- In5IrLa (P4/mmm, tetragonal), structure optimized with r2SCAN: LAK + Boltzmann transport with a constant mean free path (remark: the same calculation in r2SCAN missed its lab check) weak-field ordinary Hall coefficient at 295 K with the magnetic field along the a axis 1.04 ×10⁻¹⁰ m³/C, 295 K low-field ordinary Hall coefficient (B along c, electrons negative, holes positive) -5.62 ×10⁻¹⁰ m³/C, low-field ordinary Hall constant at 295 K, averaged over field directions (positive if hole-like) -1.18 ×10⁻¹⁰ m³/C